Simulation summary

Ni2B6O11 (C2)
functional: r²SCAN+U
calculated Eg^dir: 3.56 eV

Li2CuAg2Al (I4/mmm)
functional: DFT (r2SCAN)
volumetric mass density: 6.15 g cm⁻³
cohesive energy of the solid: 2.91 eV per atom
DOS at the Fermi level: 0.27 per eV per atom